Calculated properties

TiN(111), with a full layer of O in the places of the next N, and H on one O in three, carrying the product of O-H* + Ru(dmbd)(CO)3 → O-Ru(CO)3(dmbd·H)*, reaction Ru(CO)3(dmbd·H)* + H2 → Ru(CO)2(dmbd·H)(H2)* + CO, lateral cell area 0.93 nm², under 10 Pa of gas
functional: transition-state theory on optB88-vdW//r²SCAN+rVV10
remark: not checked against measurements
log10 of the reactive uptake coefficient at 250 °C: -7.1